Computed values

Q: What does LAK + Boltzmann transport with a constant mean free path give for ZrCuSn in No. 62 (r²SCAN meta-GGA geometry, axes labelled c, a, b from longest to shortest) (remark: not checked against measurements)?
A: The transverse orbital magnetoresistance Δρ/ρ (averaged over three axes, with field times mean free path at 100 T nm) is 1.3 %, the transverse orbital magnetoresistance Δρ/ρ (averaged over three axes, with field times mean free path at 1000 T nm) is 40 %, the longitudinal orbital magnetoresistance Δρ/ρ (averaged over three axes, with field times mean free path at 100 T nm) is 0.72 % and the longitudinal orbital magnetoresistance Δρ/ρ (averaged over three axes, with field times mean free path at 1000 T nm) is 21 %.

Q: What does HSE06 + Boltzmann transport with a constant mean free path give for Fe2P-type Pt2Ge in P-62m (r2SCAN structure) (remark: not checked against measurements)?
A: The transverse orbital magnetoresistance Δρ/ρ (averaged over three axes, with field times mean free path at 100 T nm) is 1.6 %, the transverse orbital magnetoresistance Δρ/ρ (averaged over three axes, with field times mean free path at 1000 T nm) is 50 %, the longitudinal orbital magnetoresistance Δρ/ρ (averaged over three axes, with field times mean free path at 100 T nm) is 0.46 % and the longitudinal orbital magnetoresistance Δρ/ρ (averaged over three axes, with field times mean free path at 1000 T nm) is 12 %.

Task: estimate the r²SCAN+SOC + Boltzmann transport with a constant mean free path result for B2 CaCd (at the r2SCAN equilibrium geometry) (remark: not checked against measurements).
Answer: transverse orbital magnetoresistance Δρ/ρ (averaged over three axes, with field times mean free path at 100 T nm) 1.5 %, transverse orbital magnetoresistance Δρ/ρ (averaged over three axes, with field times mean free path at 1000 T nm) 29 %, longitudinal orbital magnetoresistance Δρ/ρ (averaged over three axes, with field times mean free path at 100 T nm) 0.20 % and longitudinal orbital magnetoresistance Δρ/ρ (averaged over three axes, with field times mean free path at 1000 T nm) 4.5 %

Task: estimate the r²SCAN+SOC + Boltzmann transport with a constant mean free path result for SrAg2 in No. 74 (r2SCAN-relaxed structure, a < b < c) (remark: not checked against measurements).
Answer: transverse orbital magnetoresistance Δρ/ρ (averaged over three axes, with field times mean free path at 100 T nm) 2.1 %, transverse orbital magnetoresistance Δρ/ρ (averaged over three axes, with field times mean free path at 1000 T nm) 51 %, longitudinal orbital magnetoresistance Δρ/ρ (averaged over three axes, with field times mean free path at 100 T nm) 1.0 % and longitudinal orbital magnetoresistance Δρ/ρ (averaged over three axes, with field times mean free path at 1000 T nm) 17 %

Task: estimate the r²SCAN+SOC + Boltzmann transport with a constant mean free path result for Li4Ba3Sb4 in No. 71 (r2SCAN-relaxed structure, a < b < c) (remark: not checked against measurements; without dispersion, so weakly bound layers or chains may lie too far apart; its Fermi surface is small, so slight doping could change this greatly; it has a gap, or nearly one, in some functional, so may be no metal).
Answer: transverse orbital magnetoresistance Δρ/ρ (averaged over three axes, with field times mean free path at 100 T nm) 4.6 %, transverse orbital magnetoresistance Δρ/ρ (averaged over three axes, with field times mean free path at 1000 T nm) 230 %, longitudinal orbital magnetoresistance Δρ/ρ (averaged over three axes, with field times mean free path at 100 T nm) 0.16 % and longitudinal orbital magnetoresistance Δρ/ρ (averaged over three axes, with field times mean free path at 1000 T nm) 2.3 %

Q: What does PBEsol + Boltzmann transport with a constant mean free path give for In4PbBi3 in No. 140 (at the r2SCAN equilibrium geometry) (remark: not checked against measurements; without dispersion, so weakly bound layers or chains may lie too far apart)?
A: The transverse orbital magnetoresistance Δρ/ρ (averaged over three axes, with field times mean free path at 100 T nm) is 9.0 %, the transverse orbital magnetoresistance Δρ/ρ (averaged over three axes, with field times mean free path at 1000 T nm) is 150 %, the longitudinal orbital magnetoresistance Δρ/ρ (averaged over three axes, with field times mean free path at 100 T nm) is 4.5 % and the longitudinal orbital magnetoresistance Δρ/ρ (averaged over three axes, with field times mean free path at 1000 T nm) is 52 %.

Task: estimate the HSE06 + Boltzmann transport with a constant mean free path result for tetragonal MoSi2 (at the r2SCAN equilibrium geometry) (remark: not checked against measurements).
Answer: transverse orbital magnetoresistance Δρ/ρ (averaged over three axes, with field times mean free path at 100 T nm) 0.54 %, transverse orbital magnetoresistance Δρ/ρ (averaged over three axes, with field times mean free path at 1000 T nm) 35 %, longitudinal orbital magnetoresistance Δρ/ρ (averaged over three axes, with field times mean free path at 100 T nm) 0.009 % and longitudinal orbital magnetoresistance Δρ/ρ (averaged over three axes, with field times mean free path at 1000 T nm) 0.29 %

Q: What does HSE06 + Boltzmann transport with a constant mean free path give for Y2Al in No. 62 (r²SCAN meta-GGA geometry, axes labelled c, a, b from longest to shortest) (remark: not checked against measurements)?
A: The transverse orbital magnetoresistance Δρ/ρ (averaged over three axes, with field times mean free path at 100 T nm) is 1.5 %, the transverse orbital magnetoresistance Δρ/ρ (averaged over three axes, with field times mean free path at 1000 T nm) is 42 %, the longitudinal orbital magnetoresistance Δρ/ρ (averaged over three axes, with field times mean free path at 100 T nm) is 0.53 % and the longitudinal orbital magnetoresistance Δρ/ρ (averaged over three axes, with field times mean free path at 1000 T nm) is 8.3 %.

Q: What does r²SCAN + Boltzmann transport with a constant mean free path give for monoclinic TaTe2 in No. 12 (crystal structure from r²SCAN, cell edges b, c, a in order of increasing length) (remark: not checked against measurements; without dispersion, so weakly bound layers or chains may lie too far apart)?
A: The transverse orbital magnetoresistance Δρ/ρ (averaged over three axes, with field times mean free path at 100 T nm) is 3.4 %, the transverse orbital magnetoresistance Δρ/ρ (averaged over three axes, with field times mean free path at 1000 T nm) is 68 %, the longitudinal orbital magnetoresistance Δρ/ρ (averaged over three axes, with field times mean free path at 100 T nm) is 2.3 % and the longitudinal orbital magnetoresistance Δρ/ρ (averaged over three axes, with field times mean free path at 1000 T nm) is 34 %.

Q: What does PBEsol + Boltzmann transport with a constant mean free path give for LaAuSb2 in No. 129 (at the r2SCAN equilibrium geometry) (remark: not checked against measurements; without dispersion, so weakly bound layers or chains may lie too far apart)?
A: The transverse orbital magnetoresistance Δρ/ρ (averaged over three axes, with field times mean free path at 100 T nm) is 2.4 %, the transverse orbital magnetoresistance Δρ/ρ (averaged over three axes, with field times mean free path at 1000 T nm) is 69 %, the longitudinal orbital magnetoresistance Δρ/ρ (averaged over three axes, with field times mean free path at 100 T nm) is 1.3 % and the longitudinal orbital magnetoresistance Δρ/ρ (averaged over three axes, with field times mean free path at 1000 T nm) is 17 %.